Calculated properties

r²SCAN+rVV10 run on VCoGe (F-43m, no. 216), substitutional P on the Ge site (P_Ge), site fraction 1/8 finished: net spin magnetization integrated over the cell = 0.969 Bohr magnetons, maximum spin magnetic moment on a single atom = 0.956 Bohr magnetons
r²SCAN+D3(BJ) run on SiS2 (silicon(IV) sulfide) (P2_1/c, no. 14), substitutional Ga on the Si site (Ga_Si), site fraction 1/12 finished: net spin magnetization integrated over the cell = 1 Bohr magnetons, maximum spin magnetic moment on a single atom = 0.122 Bohr magnetons
TASK run on HfZr3S6Se2 (P2/m, no. 10), substitutional Ta on the Zr site (Ta_Zr) (site 3 of 3), site fraction 1/6 (remark: doubtful) finished: net spin magnetization integrated over the cell = 0.989 Bohr magnetons, maximum spin magnetic moment on a single atom = 0.546 Bohr magnetons
DFT (PBEsol) run on BaTlAs (P3m1, no. 156), substitutional Cd on the Tl site (Cd_Tl), site fraction 1/9 (remark: doubtful) finished: net spin magnetization integrated over the cell = 0.481 Bohr magnetons, maximum spin magnetic moment on a single atom = 0.065 Bohr magnetons